| Compound | System | Theory | Remark | Result |
|---|---|---|---|---|
| gaseous SiCl(NMe2)2⁺ | cation of: chlorobis(dimethylamido)silicon | ωB97M-V//ωB97X-D3(BJ) | - | ground-state multiplicity 1 |
| gaseous TiCpCl⁻ | anion of: chloro(cyclopentadienyl)titanium | ωB97M-V//ωB97X-D3(BJ) | a ground state's spin is unsure | ground-state multiplicity 4 |
| gaseous NHF⁻ | in loosely held pieces, anion of: fluorohydridonitrogen | ωB97M-V//ωB97X-D3(BJ) | - | ground-state multiplicity 3 |
| gaseous MoCl5(NCMe) | NCMe: acetonitrile | ωB97M-V//PBE0-D3(BJ) | - | spin multiplicity of the ground state 2 |
| gaseous Ag(CNMe)⁻ | in loosely held pieces, anion of: (methyl isocyanide)silver | ωB97M-V//ωB97X-D3(BJ) | - | ground-state multiplicity 1 |
| gaseous CrO2F⁻ | anion of: fluorodioxochromium | ωB97M-V//ωB97X-D3(BJ) | - | ground-state multiplicity 3 |
| gaseous B(SiH3) | name: (silyl)boron | ωB97M-V//ωB97X-D3(BJ) | a structure keeps a stray imaginary mode | ground-state multiplicity 1 |
| gaseous Ir(cod)⁻ | anion of: (1,5-cyclooctadiene)iridium | ωB97M-V//ωB97X-D3(BJ) | - | ground-state multiplicity 3 |
| gaseous RuF5 | - | ωB97M-V//PBE0-D3(BJ) | - | spin multiplicity of the ground state 4 |
| gaseous OsOF4⁻ | anion of: tetrafluorooxoosmium | ωB97M-V//ωB97X-D3(BJ) | - | ground-state multiplicity 2 |
| gaseous Zr(MeCp)Me⁺ | cation of: methyl(methylcyclopentadienyl)zirconium | ωB97M-V//ωB97X-D3(BJ) | - | ground-state multiplicity 2 |
| gaseous CoH2Cl⁻ | anion of: chlorodihydridocobalt | ωB97M-V//ωB97X-D3(BJ) | - | ground-state multiplicity 4 |